interfacial N dangling bond backed by three Ga, with F added, in Si3N4 on the polar faces of GaN, depth 1.0 Å in the GaN, N-polar (000-1) face against Si3N4, interface 2 by r²SCAN (remark: one site in one model; shallow levels aren't counted; a lower structure may be missing; the passivant doesn't stay bonded at the defect; the defect moves or rebonds away from this site; a nearby site is lower; a lower state of another sort isn't counted; its depth differs with its charge) -> most stable defect charge state with the Fermi energy at the valence-band maximum of GaN 0.00 e, q (EF at GaN CBM) -2 e
interstitial H near the interface of SiO2 with GaN of either polarity, depth 1.2 Å in GaN from interface 1 between Ga-face (0001) GaN and SiO2, coordinated by 1 N at q = +1, by 1 Ga at q = -1 by TASK (remark: one site in one model; shallow levels aren't counted; its depth differs with its charge) -> most stable defect charge state with the Fermi energy at the valence-band maximum of GaN 1 e, q (EF at GaN CBM) -1 e